With PBE0-D3(BJ)//ωB97X-D3(BJ), we obtain for the gas-phase oxidative addition Ru(C2H5)Cp(CO) + HF → RuH(C2H5)CpF(CO) (remark: the same calculation in ωB97M-V missed its lab check on activation energies; part of the path wasn't followed, so the barrier may be higher) a H(TS) − H(separated reactants) at 298 K on the singlet (S = 0) surface of 84.4 kJ mol⁻¹.